DFT results

Q: What does GGA-PBE give for a (100) slab of Hf4AuCu in No. 12 (5.7 Å slab)?
A: The surface energy is 2.61 J/m².

Task: estimate the PBE+D4 result for a (100) slab of Ga2NP in No. 31 (3.5 Å slab) (remark: doubtful: it includes the strain energy of another functional's geometry).
Answer: surface energy 0.76 J/m²